Relaxed structures from a DFT study of these cases:
- an N vacancy with added H near the interface of Si3N4 on the polar faces of Al0.25Ga0.75N
- an N vacancy near the interface of Si3N4 on the polar faces of Al0.25Ga0.75N

They can include metastable forms and reference structures, such as a clean host or a free molecule. Learned potentials proposed many of the starting structures, and made any amorphous part.

A periodic cell (Al20Ga55H22N145Si50), relaxed in r2SCAN:
292
Lattice="11.4786 0 0 -0.4415 11.4701 0 -0.3003 -0.2072 23.7841" pbc="T T T"
H 7.41 10.367 0.015
N 10.211 1.198 0.442
N 0.098 6.565 0.509
N 7.025 1.975 0.742
N 0.933 3.421 0.729
N 9.227 4.395 0.654
N 1.727 0.427 0.838
N 6.157 5.076 0.8
N 2.169 8.874 0.824
N 10.616 9.676 0.795
N 4.317 11.077 0.797
N 3.168 5.779 0.946
N 8.362 7.382 0.915
N 5.284 8.052 0.932
N 3.993 2.734 0.97
N 7.512 10.429 1.015
Ga 8.806 2.482 1.16
Al 0.439 1.65 1.266
Ga 11.052 4.768 1.268
Ga 1.836 7.016 1.348
Ga 10.207 7.832 1.302
Al 9.299 10.979 1.3
Ga 6.585 0.284 1.425
Ga 7.928 5.581 1.447
Al 0.898 10.196 1.365
Ga 3.415 0.917 1.47
Ga 5.821 3.226 1.452
Ga 2.664 4.086 1.537
Al 4.817 6.279 1.483
Ga 7.04 8.635 1.536
Ga 3.933 9.316 1.515
N 0.408 1.734 3.215
N 8.83 2.501 3.219
N 11.034 4.801 3.222
N 9.275 10.925 3.223
N 10.161 7.829 3.268
N 0.911 10.087 3.283
N 6.566 0.206 3.368
N 3.528 0.954 3.401
N 5.738 3.327 3.396
N 7.884 5.548 3.37
N 4.867 6.328 3.394
N 1.783 7.103 3.352
N 6.993 8.611 3.448
N 3.935 9.317 3.43
N 2.629 4.055 3.454
Ga 1.718 0.444 3.923
Ga 10.143 1.238 3.909
Ga 7.063 2.007 3.943
Ga 0.843 3.492 3.947
Ga 9.265 4.268 3.907
Al 3.085 5.834 3.947
Ga 0.011 6.569 3.945
Ga 10.597 9.64 3.904
Ga 3.968 2.752 4.003
Al 6.148 5.065 3.99
Ga 8.386 7.343 3.966
Al 5.262 8.08 4.021
Al 2.168 8.852 3.982
Ga 7.501 10.431 3.962
Ga 4.385 11.14 4.039
N 1.723 0.456 5.889
N 10.133 1.222 5.873
N 7.025 1.95 5.91
N 3.934 2.747 5.94
N 0.806 3.532 5.906
N 9.292 4.292 5.874
N 6.143 5.045 5.871
N 3.031 5.845 5.862
N 0.001 6.542 5.91
N 8.371 7.359 5.904
N 5.223 8.13 5.897
N 2.189 8.848 5.886
N 10.572 9.645 5.862
N 7.454 10.453 5.915
N 4.4 11.126 5.987
Al 6.579 0.208 6.534
Ga 8.801 2.495 6.503
Ga 5.708 3.257 6.538
Ga 2.598 4.045 6.518
Al 11.014 4.792 6.508
Ga 7.917 5.552 6.487
Ga 4.807 6.32 6.524
Al 1.743 7.091 6.484
Ga 10.15 7.865 6.513
Ga 7.011 8.641 6.501
Al 3.918 9.362 6.521
Ga 0.858 10.14 6.544
Ga 9.245 10.912 6.527
Ga 3.483 0.961 6.565
Ga 0.411 1.732 6.554
N 6.554 0.211 8.437
N 8.778 2.498 8.448
N 11.011 4.786 8.407
N 7.849 5.549 8.425
N 1.739 7.094 8.376
N 6.962 8.623 8.446
N 3.935 9.326 8.411
N 3.439 0.999 8.527
N 0.434 1.697 8.526
N 5.651 3.281 8.496
N 2.627 4.003 8.482
N 4.844 6.313 8.481
N 10.126 7.907 8.46
N 0.862 10.19 8.517
N 9.23 10.911 8.484
Ga 9.219 4.308 9.024
Al 6.126 5.031 9.048
Ga -0.025 6.598 9.023
Ga 8.333 7.357 9.007
Al 5.236 8.088 9.028
Ga 10.104 1.231 9.107
Ga 6.999 1.994 9.092
Al 3.915 2.756 9.103
Ga 0.857 3.514 9.13
Ga 3.033 5.812 9.088
Ga 2.166 8.854 9.11
Ga 7.445 10.405 9.082
Ga 4.325 11.131 9.065
Al 1.733 0.451 9.167
Ga 10.574 9.689 9.182
N 9.198 4.31 10.947
N 6.133 5.001 10.943
N -0.019 6.64 10.946
N 8.344 7.382 10.917
N 5.208 8.085 10.914
N 3.907 2.766 11.005
N 2.964 5.839 11.038
N 7.43 10.41 11.046
N 4.264 11.047 11.006
N 1.693 0.454 11.093
N 10.072 1.293 11.054
N 7.041 1.978 11.066
N 0.819 3.493 11.131
N 2.177 8.805 11.077
N 10.559 9.754 11.204
Ga 10.967 4.865 11.527
Ga 6.464 0.166 11.597
Al 8.788 2.577 11.577
Ga 5.674 3.231 11.635
Ga 7.864 5.621 11.575
Ga 4.784 6.268 11.555
Ga 10.096 7.902 11.6
Ga 6.979 8.594 11.559
Al 3.924 9.265 11.603
Ga 3.481 0.969 11.71
Al 0.356 1.704 11.654
Al 1.666 7.071 11.676
Ga 2.602 4.056 11.786
Ga 9.128 11.023 11.755
Ga 0.941 10.119 11.866
H 0.235 1.501 13.232
H 3.728 1.136 13.294
N 6.065 0.008 13.428
N 8.921 2.947 13.383
N 6.951 8.283 13.446
N 10.775 5.204 13.452
N 8.056 5.773 13.492
N 4.985 6.106 13.457
N 1.37 7.162 13.545
N 9.967 7.823 13.492
N 4.033 8.695 13.551
N 5.55 3.148 13.737
N 2.928 4.269 13.667
N 8.987 0.002 13.807
N 1.556 9.847 13.813
H -0.037 4.539 13.877
Si 9.127 4.568 13.932
H 4.242 9.629 13.943
H 6.52 3.396 13.966
Si 8.368 7.419 14.002
Si 5.458 7.62 14.039
Si -0.238 6.847 14.113
Si 4.527 4.658 14.221
H 0.414 2.647 14.297
Si 2.356 8.355 14.315
Si 5.562 1.345 14.449
H 9.289 10.978 14.357
Si 6.924 11.191 14.497
Si 8.803 1.727 14.564
N 0.519 3.387 15.005
Si 2.139 3.897 15.127
Si 0.869 10.607 15.111
N 7.224 1.393 15.153
N 1.494 0.807 15.413
N 10.638 10.645 15.513
N 9.171 4.319 15.6
N 3.325 2.733 15.734
N 5.641 7.667 15.75
N 8.422 7.864 15.708
N 4.618 0.47 15.787
N 10.061 1.837 15.763
N 6.55 10.189 15.805
N -0.42 6.796 15.862
Si 10.586 3.458 16.031
N 4.665 4.836 15.959
N 2.767 8.065 16.004
Si -0.145 0.801 16.13
Si 2.986 1.175 16.187
H 9.012 5.114 16.205
N 1.908 5.261 16.243
Si 6.989 8.59 16.294
Si 9.763 7.583 16.738
Si 4.322 7.942 16.744
N 1.238 10.015 16.751
Si 5.218 10.87 16.79
Si 4.487 3.353 16.86
H 6.357 2.063 16.951
Si 0.458 5.759 17.003
Si 3.392 5.399 17.062
Si -0.413 10.188 17.137
N 4.197 9.584 17.407
N 11.034 4.217 17.472
Si 2.462 9.177 17.479
N 5.642 2.378 17.614
H 6.769 6.044 17.653
N -0.191 0.302 17.849
N 10.251 8.911 17.781
N 2.568 1.322 17.861
N 9.353 6.434 17.927
N 4.001 6.718 17.945
N 7.005 8.76 18.006
N 6.777 0.125 18.06
N 3.426 4.002 18.066
H 1.865 0.66 18.169
H 8.749 2.153 18.239
N 0.563 6.765 18.436
Si 7.874 5.996 18.622
Si 7.293 10.347 18.735
Si 2.609 2.735 18.834
N 9.562 2.199 18.851
Si 9.989 3.882 18.907
Si 5.881 1.303 19.04
Si 10.249 0.681 19.214
N 8.295 4.439 19.189
Si 10.52 6.517 19.211
N 2.044 8.897 19.232
N 8.896 10.65 19.31
Si 10.044 9.293 19.48
Si 6.429 8.116 19.572
Si 4.206 6.295 19.666
N 1.221 3.024 19.844
Si 1.552 7.288 19.802
N 4.887 -0.003 19.862
N 10.873 4.983 19.918
N 5.358 4.955 19.995
N 3.713 2.39 20.085
N 2.511 5.87 20.1
N 7.452 6.868 20.071
N 4.814 7.938 20.133
N 9.859 7.769 20.168
N 6.55 9.748 20.172
N 6.337 2.518 20.272
Si 7.083 4.088 20.33
Si 1.061 4.66 20.421
N -0.11 9.92 20.445
Si 1.614 10.127 20.498
N 2.028 0.415 20.641
Si 4.855 3.451 20.625
Si 3.678 0.82 20.693
Si 4.707 9.748 20.655
N 10.794 0.909 20.901
H -0.508 10.738 20.934
Si 0.844 1.687 21.005
Si 8.662 7.321 21.318
N 0.666 7.309 21.416
H 0.065 8.132 21.402
N 3.054 9.936 21.574
Si 7.187 10.017 21.777
N 8.263 0.163 22.038
N 7.243 4.549 22.02
N 9.461 2.926 22.093
N 0.814 4.702 22.136
N 9.545 5.99 22.202
N 8.121 8.671 22.174
Si 9.612 1.296 22.254
N 4.616 3.72 22.313
N 5.455 10.104 22.267
H 7.469 0.722 22.362
N 4.224 1.053 22.392
H 5.206 1.373 22.356
Si -0.16 6.113 22.488
H 5.293 6.266 22.487
Si 8.854 4.364 22.637
Si 1.161 3.154 22.825
Si 5.758 4.905 22.831
Si 4.009 10.755 22.855
Si 3.502 2.668 23.055
H 1.953 8.643 23.587
H 10.264 9.459 23.555
H 7.993 7.334 23.687
H 5.006 7.887 23.695

A periodic cell (Al20Ga55H22N145Si50), relaxed in r2SCAN:
292
Lattice="11.4786 0 0 -0.4415 11.4701 0 -0.3003 -0.2072 23.7841" pbc="T T T"
H 7.432 10.389 0.022
N 10.217 1.195 0.441
N 0.106 6.566 0.512
N 0.947 3.422 0.74
N 9.238 4.393 0.658
N 7.051 1.981 0.789
N 6.163 5.071 0.804
N 2.179 8.877 0.832
N 10.621 9.673 0.805
N 4.334 11.089 0.81
N 1.724 0.421 0.864
N 8.37 7.378 0.921
N 5.294 8.053 0.932
N 4.012 2.72 0.985
N 3.177 5.779 0.952
N 7.523 10.431 1.024
Ga 8.817 2.485 1.185
Al 0.448 1.651 1.274
Ga 11.065 4.765 1.273
Ga 10.212 7.83 1.31
Al 9.307 10.977 1.313
Ga 6.589 0.287 1.427
Ga 7.933 5.576 1.45
Ga 1.848 7.018 1.353
Al 0.904 10.192 1.38
Ga 3.424 0.911 1.476
Ga 5.83 3.221 1.462
Ga 2.697 4.077 1.539
Al 4.828 6.281 1.482
Ga 7.048 8.638 1.536
Ga 3.949 9.328 1.509
N 0.413 1.737 3.224
N 8.846 2.504 3.238
N 11.042 4.804 3.227
N 9.284 10.927 3.233
N 10.167 7.829 3.275
N 0.916 10.084 3.296
N 6.574 0.205 3.378
N 3.531 0.952 3.414
N 5.744 3.329 3.41
N 7.892 5.547 3.374
N 4.876 6.33 3.397
N 1.79 7.104 3.357
N 7.001 8.612 3.45
N 3.943 9.318 3.431
N 2.639 4.055 3.459
Ga 1.724 0.444 3.925
Ga 10.153 1.239 3.921
Ga 7.071 2.007 3.943
Ga 0.853 3.495 3.949
Ga 9.274 4.272 3.916
Al 3.094 5.834 3.948
Ga 0.02 6.57 3.949
Ga 10.604 9.639 3.913
Ga 3.976 2.749 4.008
Al 6.155 5.066 3.995
Ga 8.391 7.343 3.967
Al 5.268 8.082 4.02
Al 2.178 8.852 3.985
Ga 7.507 10.432 3.966
Ga 4.392 11.14 4.042
N 1.727 0.457 5.896
N 10.139 1.222 5.885
N 7.031 1.952 5.916
N 3.939 2.747 5.948
N 0.811 3.533 5.912
N 9.298 4.295 5.883
N 6.149 5.048 5.877
N 3.037 5.846 5.866
N 0.007 6.543 5.916
N 8.376 7.36 5.908
N 5.229 8.131 5.9
N 2.195 8.849 5.891
N 10.577 9.645 5.87
N 7.46 10.453 5.922
N 4.405 11.126 5.994
Al 6.584 0.209 6.535
Ga 8.806 2.497 6.506
Ga 5.714 3.258 6.539
Ga 2.604 4.047 6.519
Al 11.02 4.794 6.512
Ga 7.923 5.554 6.49
Ga 4.813 6.322 6.525
Al 1.749 7.092 6.486
Ga 10.155 7.865 6.516
Ga 7.016 8.642 6.502
Al 3.924 9.363 6.523
Ga 0.864 10.142 6.547
Ga 9.25 10.912 6.533
Ga 3.488 0.961 6.566
Ga 0.417 1.734 6.559
N 6.557 0.212 8.44
N 11.014 4.788 8.412
N 7.853 5.552 8.43
N 1.741 7.096 8.379
N 6.965 8.623 8.449
N 3.939 9.327 8.415
N 3.442 1 8.531
N 0.438 1.698 8.534
N 8.781 2.5 8.455
N 5.655 3.282 8.5
N 2.63 4.005 8.486
N 4.847 6.315 8.484
N 10.129 7.908 8.464
N 0.867 10.192 8.524
N 9.233 10.912 8.491
Ga 9.222 4.309 9.025
Al 6.13 5.032 9.048
Ga -0.022 6.6 9.025
Ga 8.336 7.359 9.009
Al 5.239 8.09 9.028
Ga 10.107 1.232 9.109
Ga 7.001 1.995 9.093
Al 3.918 2.757 9.102
Ga 0.86 3.516 9.131
Ga 3.036 5.814 9.087
Ga 2.169 8.855 9.111
Ga 7.447 10.405 9.082
Ga 4.328 11.132 9.063
Al 1.738 0.453 9.171
Ga 10.578 9.69 9.184
N 6.135 5.004 10.944
N 8.346 7.385 10.92
N 5.21 8.088 10.916
N 3.908 2.768 11.007
N 9.198 4.312 10.951
N 2.964 5.842 11.038
N -0.018 6.642 10.95
N 7.43 10.411 11.047
N 4.264 11.049 11.008
N 1.699 0.458 11.104
N 10.073 1.295 11.059
N 7.041 1.976 11.07
N 0.819 3.494 11.134
N 2.178 8.806 11.081
N 10.562 9.757 11.209
Ga 10.967 4.866 11.528
Ga 6.464 0.164 11.598
Al 8.786 2.579 11.576
Ga 5.677 3.236 11.634
Ga 7.865 5.623 11.576
Ga 4.785 6.271 11.551
Ga 10.097 7.903 11.602
Ga 6.981 8.596 11.56
Al 3.926 9.267 11.604
Ga 3.489 0.974 11.704
Al 0.356 1.707 11.656
Al 1.666 7.071 11.676
Ga 2.6 4.059 11.781
Ga 9.127 11.024 11.751
Ga 0.943 10.119 11.866
H 0.232 1.501 13.236
H 3.784 1.157 13.305
N 6.047 -0.012 13.427
N 8.91 2.95 13.383
N 6.951 8.286 13.449
N 10.772 5.203 13.454
N 8.054 5.778 13.495
N 4.981 6.109 13.454
N 1.369 7.162 13.547
N 9.967 7.825 13.495
N 4.033 8.694 13.553
N 5.542 3.152 13.728
N 2.92 4.271 13.663
N 8.967 0.004 13.807
N 1.559 9.847 13.819
H -0.041 4.537 13.879
Si 9.122 4.57 13.932
H 4.242 9.63 13.942
H 6.511 3.392 13.969
Si 8.367 7.423 14.004
Si 5.459 7.62 14.039
Si -0.24 6.846 14.113
Si 4.523 4.659 14.211
H 0.406 2.645 14.292
Si 2.359 8.352 14.314
Si 5.522 1.335 14.426
H 9.266 10.976 14.351
Si 6.905 11.189 14.498
Si 8.775 1.728 14.558
N 0.513 3.378 15.007
N 7.194 1.393 15.14
Si 2.133 3.896 15.121
Si 0.868 10.6 15.115
N 1.48 0.803 15.422
N 10.631 10.629 15.515
N 9.165 4.318 15.601
N 3.325 2.731 15.721
N 8.422 7.868 15.713
N 4.596 0.457 15.796
N 10.038 1.831 15.756
N 5.644 7.663 15.751
N 6.542 10.189 15.81
N 4.661 4.839 15.949
N -0.425 6.792 15.863
Si 10.575 3.45 16.029
N 2.771 8.054 16.005
Si -0.176 0.788 16.102
Si 2.979 1.178 16.186
H 9.008 5.112 16.208
N 1.903 5.256 16.239
Si 6.988 8.592 16.3
Si 9.761 7.58 16.742
Si 4.33 7.936 16.75
Si 4.486 3.358 16.849
N 1.237 10.008 16.754
Si 5.212 10.865 16.798
H 6.325 2.036 16.945
Si 3.392 5.409 17.049
Si 0.449 5.747 17
Si -0.411 10.183 17.141
N 4.192 9.577 17.411
N 11.03 4.204 17.471
Si 2.463 9.161 17.464
N 5.614 2.359 17.608
H 6.766 6.042 17.655
N -0.185 0.311 17.848
N 10.253 8.909 17.789
H 1.509 0.987 17.878
N 2.471 1.352 17.858
N 9.35 6.432 17.931
N 4.003 6.714 17.949
N 6.998 8.757 18.013
N 6.766 0.121 18.066
N 3.434 4.019 18.058
H 8.697 2.154 18.312
N 0.554 6.748 18.432
Si 7.869 5.995 18.626
Si 7.28 10.342 18.746
Si 2.624 2.771 18.835
N 9.556 2.196 18.855
Si 9.981 3.879 18.905
Si 5.865 1.297 19.051
Si 10.234 0.678 19.222
N 8.295 4.438 19.187
Si 10.514 6.507 19.218
N 2.048 8.853 19.214
N 8.894 10.647 19.307
H 1.983 0.525 19.38
Si 10.039 9.285 19.488
Si 6.42 8.112 19.583
Si 4.215 6.273 19.672
Si 1.552 7.249 19.788
N 4.875 -0.016 19.867
N 1.233 3.018 19.856
N 10.874 4.971 19.92
N 3.743 2.364 20.045
N 5.36 4.93 20.001
N 2.511 5.843 20.095
N 7.448 6.864 20.075
N 4.808 7.923 20.143
N 9.853 7.763 20.174
N 6.54 9.741 20.181
N 6.359 2.508 20.258
Si 7.085 4.082 20.332
N 2.026 0.383 20.408
Si 1.06 4.658 20.434
N -0.1 9.903 20.451
Si 1.636 10.011 20.496
Si 4.875 3.415 20.647
Si 3.708 0.82 20.743
Si 4.692 9.739 20.677
N 10.796 0.898 20.909
H -0.478 10.735 20.93
Si 0.801 1.736 21.042
Si 8.652 7.32 21.329
N 0.666 7.29 21.4
H 0.048 8.098 21.377
N 3.029 9.918 21.577
Si 7.155 10.022 21.795
N 8.242 0.168 22.036
N 7.247 4.542 22.021
N 9.469 2.92 22.09
N 0.814 4.695 22.143
H 7.426 0.754 22.246
N 9.545 5.987 22.205
N 8.105 8.675 22.177
Si 9.591 1.29 22.289
N 4.624 3.688 22.319
N 5.421 10.119 22.273
N 3.931 0.991 22.417
Si -0.162 6.105 22.497
H 5.288 6.241 22.487
Si 8.857 4.355 22.642
Si 5.755 4.882 22.835
Si 1.247 3.181 22.864
Si 3.984 10.853 22.856
Si 3.555 2.576 23.055
H 1.964 8.653 23.595
H 10.274 9.459 23.565
H 7.998 7.329 23.694
H 5.014 7.896 23.695

A periodic cell (Al20Ga55H22N145Si50, charge +2), relaxed in HSE06:
292
Lattice="11.4786 0 0 -0.4415 11.4701 0 -0.3003 -0.2072 23.7841" pbc="T T T"
H 7.151 10.429 0.019
N 0.033 6.583 0.529
N 10.033 1.254 0.635
N 6.614 2.088 0.642
N 0.691 3.432 0.7
N 9.089 4.475 0.726
N 6.088 5.126 0.814
N 2.07 8.898 0.836
N 10.508 9.728 0.825
N 4.256 11.036 0.785
N 1.609 0.453 0.879
N 3.983 2.698 0.882
N 3.089 5.807 0.915
N 8.278 7.453 0.914
N 5.202 8.077 0.922
N 7.385 10.505 1.001
Ga 8.585 2.585 1.221
Ga 2.577 4.057 1.273
Ga 10.126 7.862 1.323
Al 0.289 1.729 1.409
Ga 10.944 4.843 1.373
Ga 1.759 7.023 1.375
Al 0.783 10.145 1.43
Al 9.161 10.977 1.385
Ga 6.426 0.298 1.464
Ga 3.407 0.932 1.461
Ga 7.812 5.685 1.506
Al 4.724 6.319 1.467
Ga 6.938 8.687 1.548
Ga 3.841 9.311 1.53
Ga 5.637 3.436 1.693
N 8.671 2.524 3.203
N 0.319 1.734 3.272
N 2.539 4.04 3.295
N 10.931 4.82 3.282
N 10.082 7.848 3.281
N 0.827 10.11 3.302
N 9.168 10.935 3.265
N 6.468 0.254 3.375
N 3.426 0.954 3.377
N 7.789 5.589 3.408
N 4.786 6.344 3.381
N 1.699 7.112 3.356
N 3.852 9.331 3.438
N 5.639 3.369 3.533
N 6.904 8.639 3.45
Ga 10.028 1.253 3.938
Ga 9.157 4.3 3.949
Al 3.001 5.812 3.904
Ga 10.508 9.65 3.947
Ga 1.642 0.447 3.989
Ga 6.952 2.019 4.037
Ga 3.821 2.769 4.019
Ga 0.789 3.525 3.953
Ga -0.068 6.595 3.987
Ga 8.306 7.383 4.004
Al 5.175 8.091 4.036
Al 2.097 8.852 4.008
Ga 7.394 10.448 4.002
Al 6.063 5.13 4.069
Ga 4.289 11.148 4.064
N 2.967 5.828 5.83
N 1.661 0.457 5.915
N 10.056 1.238 5.876
N 3.853 2.748 5.939
N 0.751 3.538 5.898
N 9.22 4.295 5.888
N 6.079 5.066 5.919
N -0.063 6.551 5.926
N 8.31 7.375 5.924
N 5.161 8.133 5.902
N 2.126 8.849 5.896
N 10.509 9.654 5.881
N 7.38 10.462 5.932
N 6.954 1.957 5.955
N 4.332 11.134 5.992
Ga 8.736 2.504 6.547
Ga 2.534 4.052 6.549
Al 10.957 4.794 6.521
Ga 7.857 5.569 6.526
Ga 4.729 6.33 6.55
Al 1.692 7.08 6.491
Ga 10.091 7.873 6.548
Ga 6.943 8.645 6.533
Al 3.861 9.362 6.541
Al 6.51 0.207 6.576
Ga 3.422 0.966 6.602
Ga 0.347 1.742 6.57
Ga 5.627 3.272 6.568
Ga 0.8 10.136 6.579
Ga 9.179 10.919 6.552
N 10.975 4.776 8.409
N 7.814 5.548 8.446
N 1.71 7.077 8.373
N 3.904 9.32 8.418
N 6.51 0.204 8.458
N 3.403 0.992 8.542
N 0.395 1.691 8.525
N 8.737 2.494 8.469
N 5.605 3.278 8.507
N 2.59 3.997 8.492
N 4.802 6.309 8.492
N 10.091 7.9 8.477
N 6.927 8.616 8.461
N 0.828 10.179 8.53
N 9.191 10.906 8.492
Ga 9.186 4.305 9.042
Ga -0.054 6.588 9.031
Ga 8.3 7.352 9.037
Ga 10.068 1.224 9.122
Ga 6.955 1.989 9.111
Al 3.877 2.749 9.131
Ga 0.824 3.505 9.147
Al 6.089 5.027 9.07
Ga 3.003 5.803 9.113
Al 5.205 8.081 9.052
Ga 2.14 8.836 9.115
Ga 7.407 10.398 9.104
Ga 4.286 11.118 9.095
Al 1.696 0.443 9.184
Ga 10.539 9.682 9.204
N -0.023 6.619 10.949
N 8.337 7.365 10.937
N 5.208 8.065 10.931
N 3.893 2.746 11.02
N 9.189 4.301 10.953
N 6.122 4.983 10.958
N 4.25 11.025 11.024
N 1.675 0.436 11.099
N 10.056 1.278 11.053
N 7.021 1.961 11.068
N 0.814 3.477 11.135
N 2.962 5.818 11.052
N 2.178 8.773 11.065
N 7.418 10.393 11.053
N 10.549 9.736 11.21
Ga 10.96 4.844 11.532
Ga 6.452 0.147 11.608
Al 8.77 2.565 11.567
Ga 5.66 3.211 11.649
Ga 7.855 5.603 11.597
Ga 4.779 6.252 11.582
Ga 10.096 7.88 11.609
Ga 6.978 8.579 11.582
Al 3.92 9.24 11.622
Ga 3.465 0.947 11.729
Al 0.339 1.69 11.654
Al 1.665 7.046 11.676
Ga 2.602 4.037 11.803
Ga 0.949 10.086 11.846
Ga 9.118 11.009 11.76
H 0.205 1.501 13.233
H 3.711 1.11 13.305
N 6.085 -0.008 13.44
N 8.906 2.935 13.363
N 10.801 5.162 13.457
N 8.085 5.749 13.508
N 5.032 6.07 13.477
N 10.008 7.779 13.498
N 6.997 8.259 13.468
N 1.406 7.111 13.55
N 4.094 8.633 13.564
N 5.583 3.112 13.749
N 2.973 4.248 13.676
N 1.683 9.782 13.743
N 9.005 -0.024 13.777
H 6.558 3.36 13.95
H -0.009 4.501 13.873
Si 9.15 4.537 13.933
Si 8.412 7.387 14.011
H 4.281 9.572 13.95
Si -0.202 6.801 14.109
Si 5.518 7.577 14.062
Si 4.571 4.622 14.238
H 0.478 2.658 14.271
Si 2.426 8.285 14.302
H 9.324 10.954 14.3
Si 5.621 1.33 14.469
Si 8.83 1.703 14.528
Si 6.955 11.165 14.489
N 0.588 3.355 15.016
Si 1.009 10.565 15.017
Si 2.203 3.875 15.139
N 7.272 1.362 15.153
N 1.62 0.769 15.289
N 10.763 10.588 15.319
N 9.218 4.273 15.599
N 10.133 1.803 15.657
N 3.395 2.722 15.739
N 8.484 7.834 15.718
N 4.686 0.457 15.798
N 5.719 7.63 15.779
N 6.608 10.167 15.809
Si -0.044 0.765 15.902
N -0.368 6.744 15.86
Si 10.634 3.411 16.007
N 4.716 4.816 15.978
N 2.84 8 16.007
Si 3.057 1.155 16.152
H 9.062 5.066 16.203
N 1.968 5.221 16.265
Si 7.061 8.579 16.297
Si 9.834 7.55 16.728
N 1.318 9.982 16.673
Si 4.396 7.905 16.759
Si 5.286 10.849 16.795
Si 4.548 3.328 16.87
H 6.435 2.053 16.978
Si 0.51 5.713 16.994
Si -0.355 10.16 16.965
Si 3.448 5.367 17.08
Si 2.519 9.133 17.426
N 4.253 9.552 17.394
N 11.086 4.175 17.455
N -0.126 0.284 17.573
N 5.704 2.357 17.625
H 6.827 6.068 17.725
N 10.348 8.91 17.724
N 2.607 1.313 17.814
N 9.435 6.416 17.943
N 4.058 6.683 17.977
N 7.133 8.783 18.016
N 6.841 0.113 18.066
N 3.5 3.976 18.095
H 2.011 0.576 18.155
N 0.638 6.716 18.429
Si 7.966 6.006 18.657
Si 7.437 10.387 18.718
H 8.701 2.118 18.793
Si 2.721 2.68 18.843
Si 10.067 3.884 18.871
Si 10.551 0.702 19.006
Si 5.905 1.279 19.042
N 9.698 2.197 18.956
N 8.375 4.44 19.22
Si 10.608 6.496 19.216
N 2.102 8.827 19.198
N 9.08 10.722 19.268
Si 10.162 9.314 19.417
Si 6.557 8.146 19.565
Si 4.292 6.269 19.68
Si 1.626 7.219 19.782
N 4.988 -0.069 19.883
N 1.365 2.94 19.932
N 10.961 4.949 19.916
N 3.895 2.28 20.016
N 5.424 4.904 20.072
N 7.548 6.881 20.113
N 9.957 7.792 20.14
N 4.947 7.938 20.117
N 2.582 5.817 20.155
N 6.73 9.779 20.188
N 6.483 2.486 20.274
Si 7.12 4.109 20.311
Si 1.759 10.045 20.449
N 2.159 0.302 20.499
Si 0.751 1.345 20.527
Si 1.14 4.579 20.466
N -0.001 9.905 20.452
Si 4.838 9.732 20.648
Si 3.784 0.758 20.75
Si 4.965 3.347 20.663
H -0.433 10.51 21.143
Si 8.763 7.39 21.305
H 7.939 0.875 21.428
N 0.724 7.257 21.42
H 0.136 8.09 21.381
N 3.178 9.842 21.56
Si 7.343 10.056 21.794
N 8.552 0.256 21.974
N 7.305 4.516 22.037
N 0.084 1.493 22.163
N 0.722 4.601 22.169
N 9.576 6.039 22.216
N 8.299 8.738 22.213
N 5.604 10.066 22.287
N 4.252 0.875 22.41
N 9.743 3.082 22.413
N 4.795 3.561 22.364
H 5.288 6.213 22.441
Si -0.139 6.121 22.488
Si 9.775 1.325 22.633
Si 8.84 4.518 22.732
Si -0.003 3.164 22.756
Si 5.788 4.881 22.819
Si 4.108 10.705 22.816
Si 4.776 2.172 23.324
H 1.292 0.329 23.642
H 1.864 8.657 23.602
H 10.094 9.469 23.59
H 7.931 7.411 23.684
H 4.922 7.919 23.686
